Calculated properties

## step CH$_3$CH$_2$OH* + Cl* → CH$_3$CH$_2$O* + HCl* on Ru(0001) with a preadsorbed Cl coverage of 5.9 nm⁻², lateral cell area: 1.02 nm²
r2SCAN+rVV10//rev-vdW-DF2 results
remark: the same calculation in rev-vdW-DF2 missed its lab check on clean surfaces' barriers
reaction barrier referenced to the separately adsorbed reactants: 1.80 eV
reverse reaction barrier with respect to separately adsorbed products: 0.76 eV
change in transition-state energy from the clean surface, with both energies relative to the gas: 0.48 eV

## the reaction C2H5* + O* → C2H4* + OH* on Rh(100)
RPBE//rev-vdW-DF2 results
remark: a lower path, on which other bonds change too, may exist
reaction barrier referenced to the separately adsorbed reactants: 0.78 eV

## reaction Sc(MeCp)2* + H* → Sc(MeCp)* + MeCpH* on Sc/Si-terminated ScSi(010) (axes c < a < b), MeCpH: 1-methylcyclopentadiene
optB88-vdW//rev-vdW-DF2 results
remark: the same calculation in rev-vdW-DF2 missed its lab check; the saddle is only one stage's, and another may be higher; DFT didn't follow the whole path
reaction barrier referenced to the separately adsorbed reactants: 2.35 eV

## reaction IrCp(CO)2* + O* → IrCp(CO)* + CO2* on Ir(100)
rev-vdW-DF2 results
remark: this method missed its lab check; an adsorbate's ring lies on the surface, and has nearly left its metal; the saddle is only one stage's, and another may be higher; DFT didn't follow the whole path
reaction barrier referenced to the separately adsorbed reactants: 1.96 eV

## reaction MoI$_2$* + H* → MoI* + HI* on Si-terminated Mo$_5$Si$_3$(110)
r2SCAN+rVV10//rev-vdW-DF2 results
remark: the same calculation in rev-vdW-DF2 missed its lab check; the path's real top is probably higher; only an estimate, as no saddle converged
reaction barrier referenced to the separately adsorbed reactants: 2.95 eV

## the reaction dmap* + CH3CH2OH* → Hdmap* + CH3CH2O* on Ni(111), Hdmap: 1-dimethylamino-2-propanol, dmap: 1-dimethylamino-2-propoxide
r2SCAN+rVV10//rev-vdW-DF2 results
remark: the same calculation in rev-vdW-DF2 missed its lab check; the saddle has no imaginary mode on a rigid slab
reaction barrier referenced to the separately adsorbed reactants: 0.42 eV

## SiH$_4$* + F* → SiH$_3$* + HF* at the Si-terminated (021) facet of ZrSi$_2$, Miller indices referred to axes c < a < b
optB88-vdW//rev-vdW-DF2 results
remark: the same calculation in rev-vdW-DF2 missed its lab check; only an estimate, as no saddle converged
reaction barrier referenced to the separately adsorbed reactants: 1.00 eV

## reaction Al(CH3CH(CH2)CH3)3F* + ZrF3* → Al(CH3CH(CH2)CH3)2F* + Zr(CH3CH(CH2)CH3)F3* on Al-terminated D023-ZrAl3(110)
rev-vdW-DF2 results
remark: this method missed its lab check; the barrier may be too low, as DFT didn't follow the whole path
reaction barrier referenced to the separately adsorbed reactants: 0.31 eV

## conversion of adsorbed HfNBr$_3$ and adsorbed hydrogen into adsorbed HfNBr$_2$ and adsorbed HBr on Hf/N-terminated HfN(100)
r2SCAN+rVV10//rev-vdW-DF2 results
remark: the same calculation in rev-vdW-DF2 missed its lab check; freeing the products takes more than this barrier; a much lower path may exist; the path's real top is probably higher; only an estimate, as no saddle converged; a reactant or product has no intact minimum
reaction barrier referenced to the separately adsorbed reactants: 3.13 eV

## reaction Ru(acac)3* + H* → Ru(acac)2* + Hacac* on Al-terminated RuAl(100) precovered with 11.2 H per nm², 1.61 nm² cell, Hacac: acetylacetone (enol), acac: acetylacetonate
r2SCAN+rVV10//rev-vdW-DF2 results
remark: the same calculation in rev-vdW-DF2 missed its lab check on clean surfaces' barriers; the barrier may be far too high, as the path may not begin at the reactant's lowest pose; a lower path, on which other bonds change too, may exist; only an estimate, as no saddle converged
reaction barrier referenced to the separately adsorbed reactants: 2.49 eV

## step CH$_3$OH* + I* → CH$_3$O* + HI* on Mo(110) with a preadsorbed I coverage of 5.3 nm⁻², lateral cell area: 1.12 nm²
rev-vdW-DF2 results
remark: this method missed its lab check on clean surfaces' barriers; the layer rearranges into a higher form than its reference, and a lower one may exist
reaction barrier referenced to the separately adsorbed reactants: 1.37 eV
reverse reaction barrier with respect to separately adsorbed products: 0.72 eV
change in transition-state energy from the clean surface, with both energies relative to the gas: 1.14 eV

## reaction MoO2Cl2* + Si* → MoO2Cl* + SiCl* on Si-terminated Mo3Si(110) precovered with 11.8 O per nm², lateral cell area: 1.35 nm²
r2SCAN+rVV10//rev-vdW-DF2 results
remark: the same calculation in rev-vdW-DF2 missed its lab check on clean surfaces' barriers; the surface itself rearranges; the layer rearranges into a higher form than its reference, and a lower one may exist; it may split as it lands; the layer has a lower arrangement that the search missed; the barrier may be too high, as the path starts above the reactants' lowest state
reaction barrier referenced to the separately adsorbed reactants: 4.04 eV